Task: estimate the rev-vdW-DF2 result for free-standing 2H-WS2 ML with Mn at one W site and an H atom adsorbed beside it.
Answer: favored charge state with the Fermi energy at the gap centre 0.00 e

Task: estimate the DFT-HSE06 result for an adatom of O on free-standing monolayer WSe2 (2H) under 4% biaxial tension.
Answer: favored charge state with the Fermi energy at the gap centre 0.00 e and q of the only stable charge state 0.00 e

Task: estimate the dielectric-dependent range-separated hybrid r2SCAN result for Li adatom on free-standing monolayer 2H-MoS2.
Answer: favored charge state with the Fermi energy at the gap centre 1 e, q_max (stable charge states) 1 e and lowest accessible stable charge state q 0.00 e